Computed values

With transition-state theory on RPBE, we obtain for a single Zn atom adsorbed at an A-type, square-microfaceted step of Ni(111) (remark: the same calculation in r2SCAN+rVV10 missed its lab check on barriers) a hop-over (roll-over) step-descent rate per path at 25 °C of 4.4e+08 s⁻¹, a hop-over (roll-over) step-descent rate per path at 100 °C of 2.3e+09 s⁻¹, a hop-over (roll-over) step-descent rate per path at 250 °C of 1.6e+10 s⁻¹ and a hop-over (roll-over) step-descent rate per path at 400 °C of 4.5e+10 s⁻¹. With transition-state theory on RPBE with PBEsol's prefactor, we obtain for Co/Pd(111) (single adatom, B step, triangular microfacet) (remark: the same calculation in r2SCAN+rVV10 missed its lab check on barriers; the adatom is metastable, as it's lower once it enters or rearranges the surface; the slab's magnetism may be an artefact) a hop-over (roll-over) step-descent rate per path at 25 °C of 480 s⁻¹, a hop-over (roll-over) step-descent rate per path at 100 °C of 45000 s⁻¹, a hop-over (roll-over) step-descent rate per path at 250 °C of 7.8e+06 s⁻¹ and a hop-over (roll-over) step-descent rate per path at 400 °C of 1.4e+08 s⁻¹. Calculations on a single Mo atom adsorbed at an A-type, square-microfaceted step of Zr(0001) with transition-state theory on RPBE with PBEsol's prefactor (remark: the same calculation in r2SCAN+rVV10 missed its lab check on barriers; the program warned about an electronic state; the slab's magnetism may be an artefact; the prefactor is assumed, and may be tenfold off) yield a hop-over (roll-over) step-descent rate per path at 25 °C of 1.6e+11 s⁻¹. Calculations on Mn/Re(0001) (single adatom, B step, triangular microfacet) with transition-state theory on RPBE with r2SCAN+rVV10's prefactor (remark: the same calculation in r2SCAN+rVV10 missed its lab check on barriers) yield a hop-over (roll-over) step-descent rate per path at 25 °C of 1.2e+06 s⁻¹, a hop-over (roll-over) step-descent rate per path at 100 °C of 2e+07 s⁻¹, a hop-over (roll-over) step-descent rate per path at 250 °C of 4.8e+08 s⁻¹ and a hop-over (roll-over) step-descent rate per path at 400 °C of 2.8e+09 s⁻¹. With transition-state theory on PBEsol with r2SCAN+rVV10's prefactor, we obtain for a W monomer at a close-packed step on Pt(100) (remark: the same calculation in r2SCAN+rVV10 missed its lab check on barriers; the adatom is metastable, as it's lower once it enters or rearranges the surface) a hop-over (roll-over) step-descent rate per path at 25 °C of 5.4e-28 s⁻¹, a hop-over (roll-over) step-descent rate per path at 100 °C of 5.4e-20 s⁻¹, a hop-over (roll-over) step-descent rate per path at 250 °C of 7.1e-11 s⁻¹ and a hop-over (roll-over) step-descent rate per path at 400 °C of 8.1e-06 s⁻¹. Calculations on a single Ag adatom at a B step (with a triangular microfacet) of Al(111) with transition-state theory on r2SCAN+rVV10 (remark: this method missed its lab check on barriers) yield a hop-over (roll-over) step-descent rate per path at 25 °C of 3.6e+08 s⁻¹, a hop-over (roll-over) step-descent rate per path at 100 °C of 2e+09 s⁻¹, a hop-over (roll-over) step-descent rate per path at 250 °C of 1.3e+10 s⁻¹ and a hop-over (roll-over) step-descent rate per path at 400 °C of 3.9e+10 s⁻¹. Calculations on a Zn monomer at a close-packed step on Rh(100) with transition-state theory on RPBE with PBEsol's prefactor (remark: the same calculation in r2SCAN+rVV10 missed its lab check on barriers) yield a hop-over (roll-over) step-descent rate per path at 25 °C of 35 s⁻¹, a hop-over (roll-over) step-descent rate per path at 100 °C of 6100 s⁻¹, a hop-over (roll-over) step-descent rate per path at 250 °C of 2.2e+06 s⁻¹ and a hop-over (roll-over) step-descent rate per path at 400 °C of 5.6e+07 s⁻¹.